Simulation summary

crystal & symmetry & case & method & remark & surface energy γ [J/m^2] \\
\hline
monoclinic nickel diphosphide (001) surface & C2/c, #15 & film thickness 14.5 Å & LAK & doubtful: it includes the strain energy of another functional's geometry & 1.66 \\
hexagonal Laves phase Mg2Ca (10-10) surface & - & film thickness 10.8 Å & DFT-PBEsol & - & 0.71 \\
delafossite copper gallium oxide (11-20) surface & - & film thickness 4.5 Å & CHGNet 0.3.0 (machine-learned potential) & - & 0.65 \\
ordered CdSe0.4Te0.6 (100) surface & I-4m2, #119 & film thickness 9.0 Å & r2SCAN+D4 & doubtful: it includes the strain energy of another functional's geometry & 0.36 \\
GaIn4As2Sb3 (010) surface & Cm, #8 & film thickness 8.9 Å & r2SCAN+D3(BJ)-ATM & doubtful: it includes the strain energy of another functional's geometry & 0.53 \\
pyrite-type iridium dioxide (110) surface & - & film thickness 5.2 Å & DFT-PBEsol & doubtful: the cells may differ in a second way, such as a distortion that only some of them made, so their differences needn't come from the stated change & 2.11 \\
GaBSb2 & R3m & (11-20) surface, 4.0 Å film & PET-OMAD-S (machine-learned potential) & - & 0.49 \\
FeB-type titanium monosilicide (001) surface & Pnma, #62 & film thickness 5.0 Å & DFT-PBE & - & 2.37 \\